[r²SCAN+rVV10] (111) orthorhombic Cs2S3Ti surface (Cmcm): VBM depth below vacuum = 4.59 eV
[r2SCAN] (110) cubic InN surface (F-43m): VBM depth below vacuum = 5.27 eV
[r2SCAN] (11-20) rhombohedral BeCd4Te5 surface (R3m): VBM depth below vacuum = 5.54 eV
[r²SCAN+rVV10] Ruddlesden-Popper Ba2SnO4 (I4/mmm), (001) surface: VBM depth below vacuum = 3.90 eV
[r²SCAN+rVV10] Mg5Te4Se (P3m1), (11-20) surface: VBM depth below vacuum = 6.10 eV
[r2SCAN] (33-1) monoclinic C12Cd11N24Pt surface (C2/m): VBM depth below vacuum = 4.39 eV
[r2SCAN] (100) zircon-type LuO4P surface: VBM depth below vacuum = 7.69 eV
[r2SCAN] (110) monoclinic CuO3Ta surface (C2/m): VBM depth below vacuum = 5.02 eV
[r2SCAN] (001) orthorhombic CaIn2O4 surface (Pnma): VBM depth below vacuum = 5.89 eV
[r2SCAN] (0001) hexagonal CaP2Tl2 surface (P6_3/mmc): VBM depth below vacuum = 4.28 eV
[r²SCAN+rVV10] Y5ScN6 (C2/m), (131) surface: VBM depth below vacuum = 3.39 eV
[r2SCAN] HfSi2O6 (C2/c), (110) surface: VBM depth below vacuum = 7.21 eV
[r2SCAN] (010) monoclinic O4RuY surface (Pc): VBM depth below vacuum = 5.61 eV
[r²SCAN+rVV10] (11-20) rhombohedral AlAsGaP surface (R3m): VBM depth below vacuum = 5.57 eV
[r2SCAN] Y2N (R-3m), (0001) surface: VBM depth below vacuum = 3.79 eV
[r2SCAN] (010) orthorhombic ordered Mg0.2Zn0.8O surface (Cmc2_1): VBM depth below vacuum = 5.78 eV